Calculated properties

Cd substituting for Ga in BaZn3Ga4 (P4/mmm) (1 in 16) was studied in r²SCAN, where its a-axis length equals 4.465 Å, its lattice parameter c equals 8.198 Å, its mean distance between the dopant and its 5 nearest neighbours equals 2.733 Å and its ΔV_atom/V_atom equals 1.103 %.
The Fe_Sc defect in Sc₂C (P3̄m1) (site fraction 1/18) was studied in r²SCAN, where its a-axis length equals 3.312 Å and its ΔV_atom/V_atom equals -1.975 %.
V₂CrCo (P4/mmm) was studied in r²SCAN (remark: doubtful), where its a-axis length equals 2.908 Å and its lattice parameter c equals 5.722 Å.
The Y_La defect in tetragonal LaVO₄ (I4₁/amd) (site fraction 1/8) was studied in r²SCAN, where its a-axis length equals 7.426 Å, its lattice parameter c equals 6.512 Å, its mean distance between the dopant and its 8 nearest neighbours equals 2.413 Å and its ΔV_atom/V_atom equals -1.586 %.
Within r²SCAN, Cd₄ZnSe₂Te₃ (C2) is found to have an a-axis length of 6.299 Å, a b of 31.48 Å and a lattice parameter c of 4.454 Å.
The Sn_Sb defect in K₂CuSb (Cmcm) (site fraction 1/8) was studied in r²SCAN, where its a-axis length equals 10.60 Å, its b equals 7.892 Å, its lattice parameter c equals 6.270 Å, its mean distance between the dopant and its 2 nearest neighbours equals 2.511 Å and its ΔV_atom/V_atom equals 0.795 %.
MnZnF4 (P21/c) was studied in HSE (remark: not the ground state), where its a-axis length equals 5.794 Å, its b equals 4.843 Å, its lattice parameter c equals 5.798 Å, its mass density equals 4.322 g/cm^3, its avg. NN distance rNN equals 2.057 Å and its β angle of the conventional unit cell equals 112.0 degrees.
SnGe₆Se₃Te₄ (Cm) was studied in GGA-PBEsol, where its a-axis length equals 7.287 Å, its b equals 4.104 Å and its lattice parameter c equals 23.54 Å.
Within HSE, the Co_Mn defect in Li₂MnBr₅ (Cm) (site fraction 1/4) is found to have an a-axis length of 10.60 Å, a b of 8.688 Å, a lattice parameter c of 6.288 Å, a mean distance between the dopant and its 5 nearest neighbours of 2.425 Å and a ΔV_atom/V_atom of -0.448 %.
Li4BaSb2 (C2/m) was studied in GGA-PBEsol, where its a-axis length equals 8.190 Å, its b equals 4.730 Å, its mass density equals 4.045 g/cm^3, its avg. NN distance rNN equals 2.883 Å and its average distance between Sb and its 7 nearest neighbours equals 2.871 Å.
Within r²SCAN, Rb₂PbTe₂ (Ibam) is found to have an a-axis length of 8.254 Å, a b of 14.90 Å and a lattice parameter c of 7.666 Å.
The Cl_P defect (8-fold site) in alpha-WP₂ (dopant: Cl, 4.17%) was studied in r²SCAN, where its a-axis length equals 8.476 Å, its b equals 3.200 Å, its lattice parameter c equals 7.504 Å, its mean distance between the dopant and its 8 nearest neighbours equals 2.768 Å and its ΔV_atom/V_atom equals 0.804 %.